Q: What does rev-vdW-DF2 give for Nb2P5 (Pnma)?
A: The shortest Nb-Nb distance is 2.998 Å, the shortest Nb-P distance is 2.501 Å and the shortest P-P distance is 2.176 Å.

Q: What does ωB97M-V/SMD//B3LYP-D4 give for the third transition state in the aqueous cleavage of the Si-Si bond of Si(OSiH3)2(SiH3)-SiH3 (a cluster model of silicon under its native oxide) by F⁻ (3 further explicit waters, etchant at 1 mol/L, associative path; at this point: H transfer)?
A: The intrinsic atomic orbital charge on the central Si is 1.57 e and the intrinsic atomic orbital charge on the leaving Si is 0.07 e.

Q: What does DFT-PBEsol give for wurtzite ZnO with Mg on 25% of the cation sites, with the dopants filling adjacent basal planes in turn (stress-free, Zn36Mg12O48 cell) (remark: the same calculation in r2SCAN+rVV10 missed its lab check)?
A: The optical permittivity perpendicular to c is 4.45 and the optical permittivity along c is 4.34.

Task: estimate the optB88-vdW//rev-vdW-DF2 result for the reaction Ni(tmeda)Cl2* → NiCl2* + tmeda* on Ni-terminated δ-Ni2Si(100) (axes b < a < c) (tmeda: tetramethylethylenediamine) (remark: this method puts whole depositions too far uphill).
Answer: reaction energy (each species adsorbed separately) -1.54 eV

Q: What does DFT-r2SCAN give for wurtzite-type ZnO with magnesium substituted on 66.7% of the cation sites ((0001) thin film, -2% epitaxial strain, one Mg32Zn16O48 SQS supercell, lowest unconstrained path found for ferroelectric switching of 48 f.u.) (remark: not checked against measurements)?
A: The switching barrier is 64.5 meV per formula unit.

Task: estimate the PBE0-D3(BJ)/SMD//B3LYP-D4 result for the aqueous cleavage of the Ge-Ge bond of Ge(OGeH3)3-GeH3 (a cluster model of germanium under its native oxide) by OH⁻ (plus 3 explicit H2O, etchant conc. 1 M, proceeding associatively) (remark: this method missed its lab check).
Answer: Gibbs energy of the product complex relative to the separated reactants (25 °C) 11.4 kJ/mol

Q: What does DFT-r2SCAN give for Ag substituting for Si in 4H-SiC (at the h site of Si, total magnetic moment 2 μ_B for q = +1 and 3 μ_B for q = 0) (remark: such barriers missed their lab check, and real ones can be far lower)?
A: The classical capture barrier from the configuration-coordinate curves (hole capture at charge 0) is 0.00 eV and the Marcus capture barrier (hole capture at charge 0) is 0.00 eV.

Q: What does LAK on r2SCAN geometries give for a Zn atom (bonded to 4 O at 1.99 to 2.03 Å) in amorphous InGaZnO4 (a-InGaZnO4) (non-defective cell, melt-quench realization 7) (remark: such values missed their lab check; a learned potential made the glass)?
A: The quadrupole coupling C_Q of ⁶⁷Zn is -13.5 MHz.

Q: What does PBEsol ΔSCF on r2SCAN+rVV10 geometries give for a C atom (in C6H6N; bonded to H and 2 C; one of 5 alike) of the adsorbed product of the step OH* + aniline → NHPh* + H2O on hydroxylated (-111) surface of monoclinic HfO2 with 2.3 terminal and 2.3 bridging OH groups per nm² (surface coverage 0.76 nm⁻²) (remark: not checked against measurements; the product may have lower forms)?
A: The core-level C 1s binding-energy shift (relative to C bonded to H and 2 C in gaseous aniline, 1.39 and 1.40 Å from its heavy neighbours) is -0.66 eV.

Task: estimate the LAK on r2SCAN geometries result for an H atom (of a hydroxyl; nearest O at 0.979 and 2.06 Å; its O has Zn at 2.03 Å (which has 4 O), Zn at 2.05 Å (5 O), In at 2.26 Å (5 O)) at interstitial H (charge +1; as a hydroxyl; nearest metals Zn at 2.3 Å, Zn at 2.4 Å, Zn at 2.4 Å, In at 2.5 Å and Ga at 3.0 Å) in amorphous In-Ga-Zn-O (In:Ga:Zn = 4:2:3) (remark: such values missed their lab check, which had only other elements; a learned potential made the glass).
Answer: quadrupole coupling C_Q of ²H 0.251 MHz and field-gradient asymmetry η 0.02

Q: What does rev-vdW-DF2 with HSE06 band edges give for C substituting for O in rutile GeO2 (P4_2/mnm) (μi = μi(pure element) for every species) (remark: not checked against measurements)?
A: The formation energy with Fermi level in mid gap is 7.42 eV and the most stable charge with Fermi level in mid gap is 0.00 e.

Q: What does a collision-limit estimate on CCSD(T)//PBE0-D3(BJ) give for the gas-phase reaction Si(NMe2)3(OMe) → Si(NMe2)3 + OMe (remark: not checked against measurements)?
A: The log10 of an upper bound on the high-pressure rate constant in s⁻¹ (200 °C) is -36.6, the log10 of an upper bound on the high-pressure rate constant in s⁻¹ (300 °C) is -26.8 and the log10 of an upper bound on the high-pressure rate constant in s⁻¹ (400 °C) is -19.9.

Q: What does r2SCAN+rVV10 on r2SCAN geometries give for an Cu atom inserted into amorphous Ga2O3 (most stable site in each amorphous cell, cell-averaged) (remark: not checked against measurements; a learned potential made the glass)?
A: The transition level above valence band (+2/+1) is 1.75 eV.

Task: estimate the PBEsol ΔSCF on r2SCAN+rVV10 geometries result for a surface O atom (bonded to H and Si, and to La of the adsorbate; 0.1 Å above the adsorbate-free surface's top heavy atom) beside intact adsorbed La(iPrCp)3 on (101)-oriented α-cristobalite SiO2 with a single-silanol surface concentration of 4.9 × 10¹⁴ cm⁻² (surface coverage 0.61 nm⁻²) (remark: its lab check passed, but had no case like this).
Answer: core-level O 1s binding energy (from the vacuum level of the adsorbate-free surface, calibrated to one measured line) 538.53 eV and core-level O 1s binding-energy shift (relative to the substrate's own line) 0.59 eV

Task: estimate the LAK on r2SCAN geometries result for an O atom (neighbours Ga at 1.87 Å (which has 3 O), In at 2.23 Å (5 O), In at 2.29 Å (6 O), In at 2.32 Å (6 O); 2.68 Å from the defect) at an O vacancy (charge +1; the missing O was bonded to 2 In, 1 Ga and 1 Zn; nearest metals Ga at 1.8 Å, In at 2.0 Å, Zn at 2.4 Å, In at 2.7 Å and In at 3.6 Å) in amorphous In-Ga-Zn oxide (In:Ga:Zn = 5:1:6) (remark: a learned potential made the glass; this form is never the stable one in HSE06).
Answer: net s spin on the atom (in its PAW sphere) 0.005 electrons and net p spin on the atom (in its PAW sphere) 0.070 electrons

Task: estimate the ωB97M-V without VV10//ωB97X-D3(BJ) result for gaseous WO2(OMe) (name: methoxodioxotungsten).
Answer: dipole moment 4.77 D

Q: What does optB88-vdW//rev-vdW-DF2 give for Co(CH3C(O)CHC(CH2)O)(acac) adsorbed on Co(0001) (acac: acetylacetonate) (remark: the same calculation in rev-vdW-DF2 missed its lab check)?
A: The formation energy (against Co(s), CH4(g), H2O(g) and H2(g)) is 8.65 eV.

Q: What does one-shot HSE06 on r2SCAN+rVV10 orbitals and geometries give for a free-standing (01-11) film of 6 cation layers cut from hexagonal (P-3m1) La2O3 (indexed on a 3.9 × 3.9 × 6.1 Å cell, 2×1 cell, with 1 NH3 taken up on each face per 55 Å² cell) (remark: not checked against measurements)?
A: The surface energy (mean of both faces, relative to the crystal and free NH3 at 0 K) is 0.46 J/m2, the energy relative to the bulk hexagonal (P-3m1) phase and free NH3 at 0 K is 131.2 meV per cation and the energy change from the bare film (per NH3 taken up, negative if favorable) is -0.726 eV.

Q: What does harmonic transition-state theory on rev-vdW-DF2 give for the surface reaction CH2C_ads → CHC_ads + H_ads on Ir(111) with 7.8 × 10¹⁴ cm⁻² of preadsorbed O (supercell area of 1.03 nm²) (remark: this method missed its lab check on clean surfaces' barriers)?
A: The log10 of the forward rate constant in s⁻¹ (200 °C) is -5.0, the log10 of the forward rate constant in s⁻¹ (300 °C) is -1.7, the log10 of the forward rate constant in s⁻¹ (400 °C) is 0.6 and the log10 of the backward rate constant in s⁻¹ (300 °C, per site at unit coverages) is 7.7.

Q: What does optB88-vdW//rev-vdW-DF2 give for adsorbed AlH(CH3)F on the Al-terminated γ-TiAl(110) surface (remark: the same calculation in rev-vdW-DF2 missed its lab check on binding energies)?
A: The harmonic free energy of adsorption at 10 Pa (200 °C) is -0.49 eV, the harmonic free energy of adsorption at 10 Pa (300 °C) is -0.22 eV and the harmonic free energy of adsorption at 10 Pa (400 °C) is 0.04 eV.

Q: What does DFT-r2SCAN give for an In atom (bonded to 5 O and 1 H; to 6 O without the defect; 1.84 Å from the defect) at an O vacancy holding two H (charge 0; as two H on metals; the missing O was bonded to 4 In and 1 Zn; nearest metals Zn at 1.7 Å, In at 2.4 Å, In at 2.6 Å, In at 2.7 Å and In at 2.7 Å) in amorphous indium zinc oxide with an atomic In:Zn ratio of 5:1 (remark: such values missed their lab check, which had only other elements; a learned potential made the glass)?
A: The quadrupole coupling C_Q of ¹¹⁵In is -353 MHz and the field-gradient asymmetry η is 0.48.

Task: estimate the rev-vdW-DF2 result for MoO(CH3)Cl3(ads) on Mo(111) (remark: some starts fell apart, so it may be short-lived).
Answer: shortest bond from adsorbate Mo to surface Mo 2.81 Å, shortest bond from adsorbate Cl to surface Mo 2.46 Å, shortest bond from adsorbate O to surface Mo 1.83 Å, Mo-C bond length within the adsorbate 2.21 Å, C-H bond length within the adsorbate 1.10 Å and longest Mo-Cl bond length within the adsorbate 2.63 Å

Q: What does DFT-r2SCAN give for Ni4LaSi (Cmmm) (structure optimized with r2SCAN, axes chosen so that b > a > c)?
A: The ballistic conductance per area (across the (111) plane) is 0.590 ×10¹⁵ S/m².

Task: estimate the HSE06 ΔSCF on r2SCAN geometries result for an O atom (neighbours Ga at 1.85 Å (which has 4 O), Ga at 1.88 Å (5 O), Zn at 2.02 Å (4 O)) in amorphous gallium zinc oxide with an atomic Ga:Zn ratio of 5:1 (non-defective cell, melt-quench realization 1) (remark: not checked against measurements; a learned potential made the glass).
Answer: core-level O 1s binding-energy shift (relative to its element's mean in the defect-free film) -0.16 eV